Calculated properties

[LDA] In2PAs (P-4m2): mean atomic volume = 26 A^3/atom